Formula  Case  Method  Remark  lg(k_des/s⁻¹) for gaseous product desorption, T = 250 °C  log10 of the fraction of impinging molecules that react at 250 °C
a-SiO2 with a surface OH coverage of 4.1 per nm²  reaction O-H* + Ru(EtCp)2 → O-Ru(EtCp)* + EtCpH (Ru(EtCp)2 = bis(ethylcyclopentadienyl)ruthenium) at a full inhibitor layer of acetylacetone (enol) (bound by Hacac → C5H7O2* + H*; 0.7 per nm²), supercell area 1.45 nm², p_gas = 10 Pa  transition-state theory on HSE06-D3(BJ)//r2SCAN+rVV10  not checked against measurements; one patch of a glass that a learned potential made; the slab has a lower form; with estimated vibrations  2.7  -18.2